First-principles data

1. Pu2Pt4GaSi3 (P-4m2): r2SCAN meta-GGA volume per atom 18 Å^3/atom
2. monoclinic Ca2PdInO6 (P21/c): r2SCAN meta-GGA elastic constant C46 2.6 GPa
3. BaSrAs (P21/m): r2SCAN+rVV10 (remark: elastically unstable) elastic constant C46 -1.9 GPa
4. monoclinic TiC2N6H12F6 (C2/m): r2SCAN+rVV10 energy offset between the first and second valence bands 0.16 eV
5. ScPd3Au2 (Cmmm): r2SCAN meta-GGA plasma frequency ωp 4.91 eV, rms band velocity at the Fermi level 7.07 ×10⁵ m/s, λ × ρ0 15.1 ×10⁻¹⁶ Ω m², minimum plasma energy ħω_p 3.71 eV, ħω_p (max) 5.62 eV, resistivity scaling figure of merit ρλ for the best axis 11.2 ×10⁻¹⁶ Ω m²
6. monoclinic Ba4CaCu2Fe4F28 (C2): r2SCAN+U saturation magnetic polarisation Js 0.43 T
7. tetragonal YPd2Al2 (I4/mmm): r2SCAN meta-GGA width of the energy range where the principal components of Re ε differ in sign 0.00 eV, mean imaginary dielectric constant ε₂ due to interband transitions at wavelengths of 800 to 2500 nm 38
8. orthorhombic K2AgAs (Cmcm): r2SCAN meta-GGA non-SOC r2SCAN band gap 1.49 eV
9. Ca3USc2As6 (C2/m): r2SCAN meta-GGA formation energy relative to the convex hull 36 meV atom⁻¹, E_coh 4.46 eV per atom, ρ_calc 5.20 g cm⁻³, formation energy E_f calculated with spin–orbit coupling (SOC) -1.396 eV per atom
10. monoclinic LiFe(SO4)(OH) (P21/c): r2SCAN+U shifted to the HSE06 gap long-wavelength refractive index 1.67, electronic part of the relative permittivity (εel) 2.78, optical constant n at 589 nm 1.68, double refraction at long wavelengths 0.013, double refraction for 589 nm light 0.011, Abbe value 59
11. Ba4MgRe2O12 (R3m): r2SCAN with spin–orbit coupling hole-band spin splitting 0.00 meV, conduction-band spin splitting 5 meV, spin-splitting coefficient αCB 0.12 eV Å
12. tetragonal HfCoPt6 (P4/mmm): r2SCAN meta-GGA ρ_calc 19 g cm⁻³